Relaxed structures from a DFT study of Sn on Si's site at the C core of the Frank partial of vacancy type in SiC (P63mc)

They can include metastable forms and reference structures, such as a clean host or a free molecule. Learned potentials proposed many of the starting structures, and made any amorphous part.

The defect in the dipole's cell (C360Si359Sn, charge -2), relaxed in r2SCAN:
720
Lattice="15.9459 -19.0004 0.0069 16.0182 19.0004 0.1043 0 0 12.3107" pbc="T T T"
C 21.253 -8.992 0.05
Si 19.475 -8.428 0.045
C 14.2 -6.487 0.046
Si 10.671 -5.583 0.026
Si 24.798 -8.031 0.067
C 19.482 -6.544 0.062
Si 15.986 -5.926 0.06
Si 21.238 -5.857 0.067
C 16.034 -4.057 0.088
C 21.253 -3.997 0.079
C 10.738 -3.719 0.084
Si 17.799 -3.432 0.088
Si 12.566 -3.339 0.101
Si 22.992 -3.303 0.071
C 17.87 -1.563 0.111
Si 16.134 -0.932 0.129
Si 21.352 -0.897 0.101
C 16.113 0.932 0.148
C 21.239 0.92 0.138
Si 19.526 1.544 0.13
C 8.985 2.864 0.111
C 14.289 3.412 0.142
C 19.487 3.419 0.114
Si 10.731 3.749 0.142
Si 21.257 3.966 0.104
Si 16.031 4.056 0.125
C 10.686 5.608 0.108
Si 7.115 5.755 0.064
C 21.277 5.839 0.093
C 16.008 5.931 0.106
Si 12.457 6.378 0.108
Si 17.773 6.565 0.099
C 7.127 7.66 0.064
C 12.467 8.256 0.092
C 17.766 8.46 0.086
Si 10.66 8.689 0.084
Si 15.991 9.077 0.087
C 10.662 10.568 0.069
C 12.695 -1.511 0.167
Si 10.986 -0.871 0.222
Si 14.386 1.551 0.179
C 11.041 0.919 0.277
Si 9.223 1.02 0.383
Si 6.349 0.234 1.222
C 8.004 -3.326 1.44
Si 4.453 -2.307 1.429
C 4.49 -0.355 1.354
C 16.784 -16.75 1.487
C 18.618 -14.195 1.525
C 13.239 -14.034 1.519
Si 15.031 -13.487 1.525
Si 20.403 -13.509 1.549
C 15.046 -11.567 1.548
C 9.733 -11.102 1.529
Si 13.288 -10.823 1.544
C 7.944 -8.399 1.513
Si 11.518 -8.153 1.546
C 6.167 -5.68 1.484
Si 7.976 -5.236 1.476
C 2.625 -2.902 1.46
Si 0.785 0.326 1.451
C 6.345 2.293 1.478
Si 2.66 2.882 1.479
C 20.401 -11.581 1.574
Si 18.608 -10.99 1.562
C 18.6 -9.092 1.578
C 13.271 -8.93 1.558
C 23.925 -8.743 1.603
Si 16.832 -8.453 1.575
Si 22.119 -8.298 1.594
C 16.847 -6.565 1.596
C 22.118 -6.434 1.604
C 11.529 -6.271 1.562
Si 18.613 -5.931 1.603
Si 13.347 -5.833 1.59
Si 23.865 -5.699 1.606
C 18.648 -4.062 1.622
C 13.411 -3.984 1.632
C 23.842 -3.886 1.609
Si 15.192 -3.416 1.634
Si 20.401 -3.396 1.622
Si 9.825 -3.016 1.614
Si 25.486 -2.951 1.607
C 29.107 -2.932 1.599
C 20.486 -1.543 1.639
Si 24.218 -1.065 1.602
C 30.899 -0.304 1.58
C 25.291 0.467 1.567
Si 27.186 0.527 1.587
C 27.375 2.523 1.605
Si 29.186 3.025 1.605
Si 8.036 3.311 1.625
C 22.096 3.349 1.643
Si 23.884 3.78 1.613
C 8.028 5.222 1.613
C 23.936 5.64 1.617
C 13.369 5.843 1.65
C 18.64 5.929 1.638
Si 25.755 5.994 1.624
Si 9.776 6.102 1.639
Si 15.126 6.537 1.643
Si 20.421 6.494 1.631
C 9.797 7.985 1.625
Si 7.982 8.382 1.604
C 15.121 8.424 1.628
C 20.417 8.384 1.621
Si 23.993 8.708 1.622
Si 13.328 8.946 1.627
Si 18.657 9.071 1.621
C 13.317 10.844 1.613
C 18.641 10.973 1.61
Si 11.508 11.309 1.608
Si 22.203 11.406 1.607
Si 16.857 11.632 1.609
C 11.493 13.222 1.601
C 16.84 13.555 1.596
Si 13.212 14.096 1.599
Si 18.637 14.172 1.587
Si 14.964 16.758 1.584
C 15.277 -1.552 1.669
Si 13.553 -0.913 1.702
Si 18.733 -0.931 1.65
C 13.561 0.928 1.729
C 18.673 0.929 1.669
Si 22.193 1.48 1.686
Si 16.951 1.562 1.681
C 11.675 3.323 1.692
C 16.89 3.44 1.665
Si 13.408 3.992 1.678
Si 18.644 4.049 1.653
C 9.952 -1.181 1.789
Si 11.826 1.508 1.789
C 8.764 -0.071 2.033
C 7.282 -0.562 2.601
Si 7.182 -2.516 2.91
Si 3.561 0.308 2.929
C 14.046 -16.69 3.035
Si 15.869 -16.097 3.032
Si 8.849 -7.861 3.049
C 8.839 -5.959 3.027
Si 5.314 -4.952 3.016
C 5.345 -3.004 2.978
C 1.719 -0.323 2.975
C 3.585 2.241 3.007
Si 5.4 2.915 3.026
C 15.916 -14.169 3.059
Si 17.711 -13.552 3.068
Si 12.383 -13.299 3.062
C 17.719 -11.632 3.095
C 12.389 -11.382 3.079
Si 15.944 -10.967 3.091
Si 21.264 -10.876 3.12
Si 10.638 -10.576 3.071
C 15.939 -9.071 3.108
C 21.253 -8.991 3.127
C 10.604 -8.682 3.078
Si 14.182 -8.366 3.103
Si 19.475 -8.428 3.123
Si 24.798 -8.031 3.144
C 14.203 -6.489 3.124
C 19.482 -6.543 3.14
C 24.799 -6.164 3.145
Si 15.988 -5.926 3.138
Si 21.238 -5.857 3.145
Si 10.667 -5.577 3.098
Si 26.517 -5.249 3.146
C 10.717 -3.712 3.143
Si 22.992 -3.303 3.149
C 26.488 -3.326 3.145
Si 28.154 -2.321 3.137
C 23.151 -1.418 3.148
C 28.079 -0.27 3.127
Si 29.958 0.355 3.123
Si 24.453 1.26 3.096
C 24.711 3.099 3.145
Si 26.542 3.317 3.148
C 5.381 4.879 3.078
Si 7.116 5.753 3.139
C 7.127 7.659 3.14
C 10.662 10.568 3.147
C 21.304 10.841 3.148
Si 14.173 11.557 3.149
Si 19.539 11.581 3.145
C 14.146 13.496 3.139
C 19.529 13.505 3.129
Si 15.925 14.19 3.133
C 15.902 16.118 3.12
Si 17.724 16.751 3.102
C 16.039 -4.058 3.166
C 21.253 -3.997 3.157
Si 17.802 -3.432 3.166
Si 12.558 -3.337 3.17
C 17.871 -1.563 3.189
C 12.691 -1.51 3.244
Si 16.135 -0.931 3.207
Si 21.352 -0.897 3.179
C 16.113 0.932 3.225
C 21.239 0.92 3.216
Si 19.527 1.544 3.208
C 8.985 2.867 3.189
C 14.289 3.413 3.219
C 19.487 3.419 3.192
Si 10.732 3.749 3.219
Si 21.256 3.965 3.182
Si 16.032 4.056 3.203
C 26.608 5.25 3.161
C 10.686 5.608 3.185
C 21.277 5.839 3.17
C 16.008 5.931 3.184
Si 23.077 6.313 3.159
Si 12.457 6.379 3.185
Si 17.773 6.566 3.176
C 23.076 8.193 3.159
C 12.467 8.256 3.169
C 17.767 8.462 3.162
Si 10.659 8.689 3.162
Si 21.322 8.945 3.158
Si 15.992 9.078 3.164
C 15.973 10.981 3.15
Si 10.981 -0.869 3.299
Si 14.386 1.552 3.255
C 11.039 0.92 3.354
Si 9.22 1.025 3.462
Si 6.35 0.233 4.298
C 4.49 -0.355 4.432
Si 7.975 -5.232 4.543
C 8.002 -3.321 4.468
C 2.625 -2.902 4.537
Si 4.453 -2.306 4.507
Si 0.782 0.326 4.526
C 16.783 -16.75 4.563
C 18.617 -14.194 4.601
C 13.239 -14.034 4.597
Si 15.031 -13.487 4.602
Si 20.402 -13.506 4.622
C 15.046 -11.567 4.625
C 20.401 -11.579 4.649
C 9.733 -11.102 4.607
Si 18.607 -10.99 4.639
Si 13.288 -10.823 4.621
C 13.271 -8.929 4.635
C 7.945 -8.398 4.585
Si 11.518 -8.152 4.621
C 11.529 -6.269 4.634
C 6.168 -5.678 4.562
C 25.291 0.467 4.646
C 6.345 2.296 4.555
Si 2.658 2.882 4.554
C 18.599 -9.092 4.656
C 23.925 -8.743 4.68
Si 16.832 -8.453 4.653
Si 22.119 -8.298 4.671
C 16.847 -6.565 4.674
C 22.118 -6.434 4.682
Si 18.614 -5.931 4.681
Si 13.347 -5.832 4.664
Si 23.865 -5.699 4.684
C 18.649 -4.062 4.701
C 13.412 -3.983 4.7
C 23.842 -3.886 4.687
Si 15.193 -3.415 4.707
Si 20.401 -3.396 4.7
Si 9.823 -3.013 4.679
Si 25.486 -2.951 4.685
C 29.107 -2.932 4.674
C 15.277 -1.552 4.746
C 20.486 -1.543 4.717
Si 24.218 -1.066 4.68
Si 18.733 -0.931 4.728
C 30.898 -0.304 4.656
Si 27.186 0.527 4.665
C 18.673 0.929 4.747
C 27.375 2.524 4.683
Si 29.186 3.025 4.683
Si 8.036 3.315 4.701
C 22.097 3.349 4.721
C 16.89 3.44 4.742
Si 23.884 3.78 4.691
Si 18.644 4.049 4.73
C 8.027 5.225 4.69
C 23.936 5.64 4.695
C 13.369 5.844 4.727
C 18.64 5.929 4.716
Si 25.755 5.994 4.701
Si 9.776 6.103 4.716
Si 15.126 6.537 4.72
Si 20.421 6.494 4.708
C 9.797 7.986 4.702
Si 7.982 8.382 4.681
C 15.121 8.424 4.705
C 20.417 8.384 4.698
Si 23.993 8.709 4.697
Si 13.328 8.946 4.704
Si 18.657 9.071 4.699
C 13.317 10.845 4.69
C 18.641 10.973 4.686
Si 11.508 11.309 4.685
Si 22.204 11.407 4.685
Si 16.857 11.632 4.686
C 11.493 13.222 4.678
C 16.84 13.555 4.673
Si 13.212 14.096 4.676
Si 18.636 14.172 4.665
Si 14.964 16.758 4.657
Si 13.552 -0.913 4.778
C 13.564 0.929 4.804
Si 22.193 1.48 4.763
Si 16.95 1.562 4.759
C 11.676 3.325 4.768
Si 13.409 3.993 4.755
C 9.948 -1.178 4.869
Si 11.83 1.51 4.864
C 8.763 -0.061 5.112
C 7.282 -0.556 5.682
Si 7.188 -2.522 5.952
Si 3.554 0.309 6.003
C 14.046 -16.69 6.113
Si 15.87 -16.097 6.11
C 15.917 -14.169 6.136
Si 17.711 -13.552 6.145
Si 12.383 -13.299 6.14
Si 10.639 -10.577 6.148
Si 8.853 -7.865 6.12
C 8.845 -5.972 6.091
Si 5.312 -4.952 6.094
C 5.345 -3.004 6.057
C 1.714 -0.323 6.051
C 3.582 2.244 6.082
Si 5.391 2.936 6.094
C 17.719 -11.632 6.172
C 12.389 -11.382 6.157
Si 15.944 -10.966 6.168
Si 21.264 -10.877 6.197
C 15.938 -9.071 6.186
C 21.253 -8.992 6.205
C 10.606 -8.683 6.154
Si 14.181 -8.365 6.18
Si 19.474 -8.428 6.201
Si 24.798 -8.031 6.222
C 14.2 -6.487 6.202
C 19.482 -6.543 6.218
C 24.799 -6.164 6.222
Si 15.986 -5.926 6.215
Si 21.238 -5.857 6.222
Si 10.67 -5.578 6.169
Si 26.517 -5.249 6.224
C 16.035 -4.057 6.243
C 21.253 -3.997 6.236
C 10.739 -3.712 6.201
Si 17.8 -3.432 6.244
Si 12.567 -3.337 6.239
Si 22.992 -3.303 6.227
C 26.489 -3.326 6.223
Si 28.156 -2.321 6.214
C 23.15 -1.418 6.226
C 28.079 -0.27 6.204
Si 29.958 0.354 6.201
Si 24.452 1.261 6.174
C 24.711 3.1 6.223
Si 26.542 3.317 6.226
C 5.377 4.89 6.151
C 26.609 5.25 6.239
Si 7.115 5.756 6.216
C 21.277 5.839 6.248
Si 23.078 6.314 6.236
C 7.127 7.661 6.217
C 23.077 8.196 6.236
C 12.467 8.257 6.247
C 17.766 8.46 6.239
Si 10.66 8.689 6.239
Si 21.322 8.945 6.235
Si 15.991 9.077 6.241
C 10.662 10.568 6.224
C 21.304 10.841 6.226
C 15.971 10.98 6.227
Si 14.172 11.556 6.226
Si 19.538 11.58 6.223
C 14.143 13.495 6.215
C 19.526 13.504 6.207
Si 15.922 14.189 6.209
C 15.893 16.117 6.193
Si 17.709 16.75 6.173
C 17.87 -1.563 6.266
C 12.691 -1.509 6.321
Si 16.135 -0.932 6.284
Si 21.352 -0.897 6.257
C 16.112 0.932 6.302
C 21.238 0.92 6.294
Si 19.526 1.544 6.286
Si 14.385 1.552 6.332
C 8.989 2.877 6.264
C 14.288 3.412 6.297
C 19.487 3.419 6.269
Si 10.733 3.753 6.296
Si 21.257 3.966 6.259
Si 16.031 4.056 6.281
C 10.687 5.61 6.262
C 16.008 5.931 6.261
Si 12.458 6.38 6.263
Si 17.773 6.565 6.253
Si 10.981 -0.866 6.375
C 11.049 0.923 6.428
Si 9.235 1.043 6.533
Si 6.317 0.303 7.348
C 8.074 -3.38 7.427
C 4.481 -0.353 7.507
C 16.784 -16.75 7.642
C 6.164 -5.676 7.641
Si 7.981 -5.249 7.602
C 2.596 -2.904 7.603
Si 4.413 -2.315 7.574
Si 0.784 0.325 7.605
C 6.33 2.328 7.615
Si 2.659 2.883 7.632
C 18.618 -14.194 7.68
C 13.239 -14.034 7.675
Si 15.032 -13.487 7.68
Si 20.403 -13.507 7.702
C 15.046 -11.567 7.703
C 20.402 -11.58 7.728
C 9.733 -11.1 7.684
Si 18.608 -10.99 7.718
Si 13.288 -10.822 7.699
C 18.599 -9.092 7.734
C 13.269 -8.928 7.713
Si 16.831 -8.453 7.731
C 7.947 -8.392 7.663
Si 22.119 -8.298 7.749
Si 11.516 -8.15 7.699
C 11.524 -6.267 7.712
Si 13.343 -5.831 7.742
Si 9.847 -3.017 7.729
C 30.899 -0.305 7.735
C 25.291 0.467 7.723
Si 27.187 0.527 7.743
C 16.833 13.552 7.749
Si 18.626 14.167 7.741
Si 14.964 16.757 7.736
C 23.925 -8.743 7.758
C 16.846 -6.565 7.752
C 22.118 -6.434 7.76
Si 18.613 -5.931 7.759
Si 23.866 -5.699 7.761
C 18.647 -4.062 7.779
C 13.404 -3.982 7.78
C 23.842 -3.886 7.765
Si 15.188 -3.415 7.787
Si 20.4 -3.396 7.778
Si 25.486 -2.951 7.763
C 29.108 -2.932 7.753
C 15.276 -1.552 7.823
C 20.486 -1.543 7.795
Si 24.218 -1.065 7.757
Si 18.733 -0.931 7.806
C 18.672 0.929 7.825
Si 22.193 1.48 7.841
Si 16.95 1.562 7.836
C 27.376 2.523 7.761
Si 29.186 3.025 7.761
Si 8.034 3.32 7.776
C 11.675 3.325 7.847
C 22.097 3.349 7.799
C 16.889 3.44 7.82
Si 23.884 3.781 7.768
Si 13.408 3.992 7.833
Si 18.644 4.049 7.808
C 8.026 5.227 7.768
C 23.936 5.64 7.772
C 13.369 5.844 7.805
C 18.639 5.929 7.793
Si 25.755 5.995 7.779
Si 9.776 6.104 7.794
Si 15.126 6.537 7.798
Si 20.42 6.494 7.786
C 9.797 7.987 7.78
Si 7.982 8.382 7.759
C 15.121 8.424 7.783
C 20.417 8.383 7.775
Si 23.994 8.713 7.775
Si 13.329 8.946 7.782
Si 18.655 9.067 7.775
C 13.317 10.845 7.767
C 18.637 10.967 7.761
Si 11.508 11.309 7.763
Si 22.202 11.408 7.763
Si 16.854 11.629 7.763
C 11.493 13.221 7.756
Si 13.212 14.095 7.754
C 9.936 -1.17 7.946
Si 13.552 -0.913 7.856
C 13.563 0.929 7.884
Si 11.829 1.511 7.944
C 8.78 0.012 8.166
C 7.284 -0.314 8.756
C 5.173 -3.058 9.136
Sn 7.203 -2.437 9.107
C 1.717 -0.323 9.131
Si 3.559 0.311 9.085
C 14.047 -16.69 9.191
Si 15.871 -16.097 9.188
C 15.917 -14.169 9.214
Si 17.712 -13.552 9.223
Si 12.383 -13.298 9.217
C 12.389 -11.381 9.234
Si 15.943 -10.966 9.246
Si 10.638 -10.575 9.226
C 10.603 -8.68 9.232
Si 8.849 -7.858 9.203
C 8.835 -5.955 9.181
Si 5.279 -4.972 9.171
C 3.584 2.245 9.162
Si 5.395 2.928 9.18
C 5.38 4.884 9.234
C 17.719 -11.632 9.25
Si 21.264 -10.877 9.276
C 15.938 -9.071 9.264
C 21.253 -8.992 9.283
Si 14.18 -8.364 9.258
Si 19.474 -8.428 9.278
Si 24.798 -8.031 9.3
C 14.199 -6.487 9.279
C 19.482 -6.544 9.296
C 24.8 -6.164 9.3
Si 15.985 -5.926 9.293
Si 21.238 -5.857 9.3
Si 10.664 -5.575 9.251
Si 26.517 -5.249 9.302
C 16.033 -4.058 9.321
C 21.253 -3.997 9.313
C 10.713 -3.708 9.292
Si 17.799 -3.432 9.321
Si 12.554 -3.335 9.323
Si 22.992 -3.303 9.304
C 26.49 -3.326 9.301
Si 28.156 -2.321 9.292
C 17.87 -1.563 9.344
C 23.151 -1.418 9.303
Si 21.352 -0.897 9.334
C 28.08 -0.27 9.282
Si 29.959 0.354 9.279
Si 24.453 1.26 9.252
C 8.982 2.878 9.347
C 24.711 3.1 9.301
Si 26.542 3.318 9.303
C 19.487 3.42 9.347
Si 21.257 3.966 9.337
C 26.608 5.25 9.316
C 10.686 5.61 9.341
Si 7.116 5.756 9.296
C 21.277 5.84 9.325
C 16.008 5.931 9.339
Si 23.078 6.315 9.314
Si 12.458 6.379 9.341
Si 17.773 6.565 9.331
C 7.127 7.661 9.296
C 23.077 8.197 9.313
C 12.467 8.257 9.325
C 17.766 8.46 9.318
Si 10.66 8.689 9.317
Si 21.321 8.944 9.312
Si 15.992 9.077 9.319
C 10.662 10.568 9.302
C 21.3 10.839 9.302
C 15.972 10.98 9.306
Si 14.172 11.556 9.304
Si 19.527 11.57 9.301
C 14.143 13.495 9.294
C 19.504 13.482 9.285
Si 15.922 14.188 9.289
C 15.896 16.116 9.276
Si 17.713 16.751 9.258
C 12.69 -1.509 9.396
Si 16.134 -0.932 9.362
C 16.113 0.932 9.381
C 21.239 0.92 9.371
Si 19.526 1.544 9.363
Si 14.385 1.552 9.411
C 14.288 3.412 9.375
Si 10.732 3.752 9.376
Si 16.031 4.056 9.359
Si 10.98 -0.867 9.453
C 11.051 0.923 9.513
Si 9.237 1.045 9.62
Si 6.358 0.3 10.464
C 4.496 -0.347 10.586
C 16.785 -16.75 10.72
C 7.947 -8.392 10.744
C 6.162 -5.681 10.715
Si 7.984 -5.27 10.731
C 2.597 -2.902 10.706
Si 4.414 -2.309 10.674
Si 0.784 0.325 10.684
C 6.34 2.314 10.72
Si 2.66 2.882 10.712
C 18.618 -14.195 10.758
C 13.239 -14.034 10.752
Si 15.032 -13.487 10.758
Si 20.403 -13.508 10.782
C 15.046 -11.567 10.78
C 20.402 -11.581 10.807
C 9.733 -11.101 10.762
Si 18.608 -10.99 10.795
Si 13.288 -10.822 10.776
C 18.599 -9.092 10.812
C 13.269 -8.928 10.791
C 23.925 -8.743 10.836
Si 16.831 -8.453 10.808
Si 22.119 -8.298 10.827
Si 11.516 -8.151 10.777
C 16.846 -6.565 10.829
C 22.118 -6.434 10.837
C 11.523 -6.267 10.792
Si 18.613 -5.931 10.836
Si 13.343 -5.831 10.82
Si 23.866 -5.699 10.839
C 23.842 -3.886 10.842
C 8.078 -3.409 10.812
Si 25.486 -2.951 10.841
C 29.108 -2.932 10.832
Si 24.218 -1.066 10.835
C 30.899 -0.305 10.813
C 25.291 0.467 10.801
Si 27.187 0.527 10.82
C 27.376 2.524 10.838
Si 29.186 3.025 10.838
Si 23.884 3.781 10.846
C 8.026 5.227 10.848
C 23.936 5.641 10.85
Si 7.982 8.382 10.838
C 13.317 10.844 10.846
C 18.637 10.967 10.845
Si 11.508 11.309 10.841
Si 22.199 11.405 10.839
Si 16.855 11.63 10.843
C 11.493 13.221 10.834
C 16.833 13.552 10.831
Si 13.212 14.095 10.832
Si 18.627 14.168 10.822
Si 14.965 16.757 10.816
C 18.647 -4.062 10.856
C 13.402 -3.982 10.859
Si 15.187 -3.415 10.864
Si 20.4 -3.396 10.855
Si 9.861 -3.03 10.872
C 15.276 -1.552 10.901
C 20.486 -1.543 10.872
Si 13.551 -0.914 10.934
Si 18.733 -0.931 10.883
C 18.672 0.929 10.902
Si 22.193 1.481 10.918
Si 16.95 1.562 10.914
Si 8.034 3.321 10.862
C 11.676 3.324 10.925
C 22.097 3.349 10.876
C 16.89 3.44 10.898
Si 13.409 3.992 10.911
Si 18.644 4.049 10.886
C 13.369 5.844 10.883
C 18.639 5.929 10.872
Si 25.755 5.995 10.856
Si 9.776 6.104 10.873
Si 15.126 6.537 10.876
Si 20.42 6.494 10.864
C 9.797 7.986 10.858
C 15.121 8.424 10.861
C 20.417 8.383 10.854
Si 23.994 8.712 10.853
Si 13.328 8.946 10.86
Si 18.656 9.067 10.856
C 9.962 -1.188 11.021
C 13.565 0.928 10.964
Si 11.831 1.509 11.025
C 8.775 -0.076 11.263
C 7.291 -0.566 11.814
Si 5.312 -4.954 12.248
C 5.346 -3.005 12.211
Si 7.192 -2.529 12.187
C 1.718 -0.323 12.21
Si 3.562 0.31 12.161
C 3.585 2.244 12.242
C 14.046 -16.69 12.268
Si 15.871 -16.097 12.266
C 15.917 -14.169 12.292
Si 17.711 -13.552 12.301
Si 12.383 -13.299 12.295
C 17.719 -11.633 12.328
C 12.389 -11.382 12.312
Si 15.944 -10.967 12.324
Si 10.639 -10.577 12.304
C 15.938 -9.071 12.341
C 10.606 -8.684 12.312
Si 14.181 -8.365 12.335
Si 8.853 -7.87 12.289
C 8.846 -5.979 12.276
Si 24.452 1.261 12.329
Si 5.396 2.925 12.265
C 5.38 4.883 12.315
Si 17.71 16.751 12.342
Si 21.264 -10.877 12.354
C 24.799 -6.164 12.378
Si 26.517 -5.249 12.38
C 26.489 -3.326 12.378
Si 28.156 -2.321 12.371
C 23.15 -1.418 12.381
C 28.08 -0.27 12.36
Si 29.959 0.354 12.357
C 24.711 3.1 12.378
Si 26.542 3.317 12.381
C 26.609 5.25 12.394
Si 23.078 6.314 12.391
C 23.077 8.196 12.391
Si 21.322 8.944 12.391
C 21.303 10.84 12.381
C 15.972 10.981 12.385
Si 14.172 11.556 12.383
Si 19.537 11.58 12.378
C 14.144 13.495 12.373
C 19.526 13.504 12.362
Si 15.922 14.189 12.368
C 15.894 16.117 12.358
